DFT results

According to r2SCAN+rVV10, monoclinic (P21/c) ZrO2 with La on 12.5% of the cation sites and Mo on 6.25% of the cation sites (stress-free, one quasi-random Zr26La4Mo2O64 cell) (remark: the monoclinic phase is strongly distorted) has an average effective coordination number of La of 6.9, an average bond distance of La to its bonded neighbors of 2.402 Å, an average effective coordination number of Zr of 6.1, an average bond distance of Zr to its bonded neighbors of 2.126 Å, an average effective coordination number of Mo of 5.3 and an average bond distance of Mo to its bonded neighbors of 1.890 Å.